formula  symmetry  method  remark  result
B₃C₂Y₂  Cmmm, No. 65  DFT-r2SCAN  metallic, and in good metals electrons carry most of the heat  electronic thermal conductivity by Wiedemann Franz at 300 K 34 W/(m K); bulk over shear modulus 2.50; longitudinal sound speed 7.20 km/s; transverse sound speed 3.68 km/s; mean sound speed 4.12 km/s; Debye temperature 534 K; minimum lattice thermal conductivity 1.5 W/(m K)
AcNa₂O₆Pu  P2₁/c, No. 14  r²SCAN+U  -  sizes of spin moments (with spin-orbit coupling, Pu) 1.15 μB
Pt₂ScY₂  P4/mbm, No. 127  DFT-r2SCAN  -  resistivity times mean free path along worst axis 35.6 ×10⁻¹⁶ Ω m²
Ce₃GaS₆  Cmc2₁, No. 36  DFT-r2SCAN  -  nearest neighbours (Ga–S) 2.28 Å; nearest neighbours (Ce–S) 2.77 Å
InSb₂Ti₆  P6̄2m, No. 189  DFT-r2SCAN  -  unscreened plasma energy of free electrons 1.98 eV; least unscreened plasma energy over polarisations 1.36 eV; lowest plasmon 16.48 eV; plasmonic quality −ε1/ε2 at 633 nm 0.03; sunlight absorbed by an opaque piece 44 %; daylight through a 10 nm film 28 %
RhPdPtCu  P4mm  DFT-r2SCAN  -  magnetisation 0.39 T; spin polarisation at Fermi level -27 %
CaNi2Sn  P63/mmc  DFT-r2SCAN  -  reflectance (450 nm) 43 %; reflectance (550 nm) 45 %; reflectance (633 nm) 46 %; reflectance (650 nm) 48 %
Ba₃Cu₂In₉  Immm, No. 71  DFT-r2SCAN  -  mean Bader charge (Ba) 1.18 e; mean Bader charge (Cu) -0.33 e; mean Bader charge (In) -0.32 e
Er₂K₂NpSe₆  C2/m, No. 12  r²SCAN+rVV10  -  electron mass (along a) 3.5 m_e; electron mass (along b) 5.0 m_e
C₃Sn₂Ti₅  R3̄m, No. 166  DFT-r2SCAN  metallic, and in good metals electrons carry most of the heat  bulk over shear modulus 1.41; longitudinal sound speed 7.15 km/s; transverse sound speed 4.32 km/s; mean sound speed 4.77 km/s; Debye temperature 591 K; minimum lattice thermal conductivity 1.5 W/(m K)
C₃₀H₂₂Co₂N₄O₁₀  P1̄, No. 2  r²SCAN+rVV10  -  magnetisation 0.12 T
Al₅Co₆Si  Cmmm, No. 65  DFT-r2SCAN  -  largest spin moment within a sphere 0.68 μB
Cr₄F₁₁O  P1, No. 1  r²SCAN+U  -  bulk over shear modulus 1.00; longitudinal sound speed 5.49 km/s; transverse sound speed 3.60 km/s; mean sound speed 3.94 km/s; Debye temperature 521 K; minimum lattice thermal conductivity 1.4 W/(m K)
AgCu₇  I4/mmm, No. 139  DFT-r2SCAN  -  bulk modulus 152 GPa
Sc4MgHf  P4/mmm  DFT-r2SCAN  -  states at the Fermi level 0.68 per eV per atom
In₁₀RhS₁₀  Pbam, No. 55  r²SCAN+rVV10  -  field gradient Vzz (Rh) -4.07 ×10²¹ V/m²; field gradient's asymmetry (Rh) 0.41
Al₈Co₄Sr  I4/mmm, No. 139  DFT-r2SCAN  -  magnetisation 0.27 T; spin polarisation at Fermi level -37 %
Ag₂Hg₂S₆U  C2/m, No. 12  r²SCAN+rVV10 shifted to the HSE06 gap  -  refractive index at long wavelengths 3.06; electronic permittivity 9.38; refractive index at 589 nm 2.77; birefringence at long wavelengths 0.351; birefringence at 589 nm 1.168; onset of direct absorption at 1 per μm 1.24 eV
Hf3Te4S2  P3m1  DFT-HSE06  -  computed band gap 0.00 eV
YMn2AlC  Cmcm  DFT-r2SCAN  -  resistivity times mean free path along worst axis 73.7 ×10⁻¹⁶ Ω m²
Al₈Hf₃Zr  P3m1, No. 156  DFT-r2SCAN  -  shear modulus 101 GPa; Young's modulus 239 GPa; Poisson ratio 0.19; density 6.78 g/cm³; hydrostatic bulk modulus 127 GPa; universal anisotropy index 0.02
BaMg₂O₈P₂  P3̄, No. 147  DFT-r2SCAN  -  bulk over shear modulus 2.90; longitudinal sound speed 5.85 km/s; transverse sound speed 2.85 km/s; mean sound speed 3.20 km/s; Debye temperature 383 K; minimum lattice thermal conductivity 1.0 W/(m K)
HfCu4Al8  I4/mmm  DFT-r2SCAN  -  shear modulus 67.7 GPa; Young's modulus 172 GPa; Poisson ratio 0.27; density 5.76 g/cm³; hydrostatic bulk modulus 126 GPa; universal anisotropy index 0.15
Pt₂SiYb  Pnma, No. 62  DFT-r2SCAN  -  permittivity at 633 nm (ε1) 3.4; permittivity at 633 nm (ε2) 18
CuTa₂Te₄  Pm, No. 6  DFT-r2SCAN  -  interband ε2 (0.5 eV) 23; interband ε2 (0.75 eV) 20; interband ε2 (1 eV) 17; interband ε2 (1.25 eV) 11; interband ε2 (1.5 eV) 6.9; interband ε2 (2 eV) 6.5
At₃FrLi₂  Cmcm, No. 63  r²SCAN+rVV10  -  field gradient Vzz (Fr) 5.58 ×10²¹ V/m²; field gradient's asymmetry (Fr) 0.67; field gradient Vzz (Li) -0.045 ×10²¹ V/m²; field gradient's asymmetry (Li) 0.81; quadrupole coupling size (Li) 0.044 MHz; highest NQR line (Li) 0.024 MHz
ferric borate  P6₃/mmc, No. 194  r²SCAN+U  -  energy of formation -2.05 eV/atom
Ta2CrMn  Fm-3m  DFT-r2SCAN  -  log moment slope with log volume 4.58; hydrostatic bulk modulus 228 GPa
Br₆HgNp₂  P3̄1m, No. 162  r²SCAN+rVV10 shifted to the HSE06 gap  -  onset of direct absorption at 1 per μm 3.22 eV; computed onset above band gap 0.12 eV; onset of direct absorption at 10 per μm 4.32 eV; direct absorption at 589 nm 0.00 per μm; efficiency of an ideal solar cell 0.5 μm thick by direct absorption 1.4 %
CrHfMn  Imma, No. 74  DFT-r2SCAN  -  mean interband ε2 from 800 to 2500 nm 38
La6Ru2Zn  C2/m  DFT-r2SCAN  -  plasma frequency 2.24 eV; rms Fermi velocity 2.60 ×10⁵ m/s; resistivity times mean free path 28.3 ×10⁻¹⁶ Ω m²; lowest plasma frequency 1.76 eV; highest plasma frequency 2.59 eV; resistivity times mean free path along best axis 22.2 ×10⁻¹⁶ Ω m²
BIr₂ScSi  I4mm, No. 107  DFT-r2SCAN  -  plasma frequency 5.38 eV; rms Fermi velocity 7.73 ×10⁵ m/s; resistivity times mean free path 13.2 ×10⁻¹⁶ Ω m²; lowest plasma frequency 4.82 eV; highest plasma frequency 6.36 eV; resistivity times mean free path along best axis 9.70 ×10⁻¹⁶ Ω m²